Q: What does WC give for a neutral I vacancy in a sheet of CoTeI (36-atom cell)?
A: The work function is 4.79 eV.

Q: What does DFT (r2SCAN) give for an atomically thin sheet of NiO₂?
A: The ionization energy is 8.75 eV.

Task: estimate the hybrid DFT (HSE06) result for SrZnGa₂Sn(100) surface in Imm2 (film 6.7 angstroms in thickness).
Answer: computed bandgap energy 0.00 eV

Q: What does HSEsol give for the (110) surface of LiTiSi2O6 in C2/c (12.6 Å film)?
A: The ionization energy is 5.03 eV.

Q: What does WC give for the (100) surface of LaZrNbN3 in P21/m (11.2 Å film)?
A: The work function is 2.55 eV.

Q: What does HSE06+D3(BJ) give for TiPtS₄ in P-3m1?
A: The computed largest energy gap near the Fermi level is 0.707 eV and the computed HOMO-LUMO gap is 0.707 eV.

Task: estimate the DFT (PBEsol) result for a neutral Te vacancy (site 3 of 3) in BeHg6Te7 in R3 (28-atom cell, from the pure elements).
Answer: energy of formation 1.47 eV

Q: What does HSEsol give for MoRh₂Zn(110) surface in P4/mmm (film 5.9 angstroms in thickness) (remark: doubtful: the k-mesh, or the interpolation on it, may be too coarse)?
A: The work function is 4.75 eV.

Task: estimate the DFT (r2SCAN) result for Ta4Nb5 in I4/mmm.
Answer: volume per atom 18.0 Å³/atom

Task: estimate the mBEEF result for neutral Ca on the La site in CaLa₆Te₈ in I4/mmm (30-atom simulation cell, with respect to the elemental phases) (remark: doubtful: it includes the strain energy of another functional's geometry).
Answer: energy of formation -0.01 eV

Task: estimate the DFT (PBEsol) result for a (0001)-oriented film of Ti₃Mo₂ (roughly 9 Å in thickness, a {111} face of the cubic parent, outermost titanium substituted with niobium).
Answer: density of states within about 0.2 eV of the Fermi energy 1.285 states/eV per atom

Q: What does HSEsol give for W3ReSe7Te in Pm?
A: The density of states within about 0.4 eV of the Fermi energy is 0.174 states/eV per atom.